According to PET-OMAD-S (machine-learned potential), ordered In<sub>0.8</sub>Ga<sub>0.2</sub>P (No. 44) has an atomic volume of 24.3 Å³ per atom.
At the vdW-DF-C09 level, a neutral vacancy on the Se sublattice (site 1 of 2) in NbSe<sub>2</sub> (No. 194) (36 atoms per supercell) shows a density of states N(E) averaged over approximately E<sub>F</sub> ± 0.4 eV of 0.606 states/eV per atom.
At the GLLB-SC level, a (11-20) slab of CdMgSSe (No. 156) (t<sub>film</sub> = 8.3 Å) shows a calculated direct gap E<sub>g</sub>,dir of 4.248 eV.
At the revPBE level, a (11-20) slab of MgCdZn<sub>2</sub>S<sub>4</sub> (No. 156) (t<sub>film</sub> = 3.9 Å) shows an ionization energy of 6.25 eV.